DFT results

When GdFeO3 in Pnma is calculated with HSE06, the high-frequency dielectric constant ε∞ is 5.12, the refractive index is 2.26, the optical birefringence is 0.041, the sub-bandgap reflectance is 0.150 and the electronic polarizability is 7.97 Å³ per formula unit.

When Ta₃O₇F in Cmmm, #65 is calculated with r2SCAN (remark: has imaginary modes), the high-frequency dielectric constant ε∞ is 5.09, the refractive index is 2.26, the optical birefringence is 0.411, the sub-bandgap reflectance is 0.149, the electronic polarizability is 18.3 Å³ per formula unit and the highest infrared-active longitudinal optical mode frequency is 963 cm-1.

We ran HSE06 on PbZnVO₄(OH) in Pnma, #62 and found that its high-frequency dielectric constant ε∞ is 4.31, its refractive index is 2.08, its optical birefringence is 0.077, its sub-bandgap reflectance is 0.122 and its electronic polarizability is 13.5 Å³ per formula unit. When it is measured, the size of the birefringence is 0.165 (descloizite).

When SrInF₅ in C2/c, #15 is calculated with HSE06, the high-frequency dielectric constant ε∞ is 1.96, the refractive index is 1.40, the optical birefringence is 0.009, the sub-bandgap reflectance is 0.028 and the electronic polarizability is 7.24 Å³ per formula unit.